| crystal | space group | system | theory | phonon frequency at which cumulative κ_lat reaches 50% of the total [cm-1] | phonon frequency at which cumulative κ_lat reaches 90% of the total [cm-1] |
|---|---|---|---|---|---|
| Mn₃Ni₂ | P4/mmm, tetragonal | at 600 K | r²SCAN | 129 | 196 |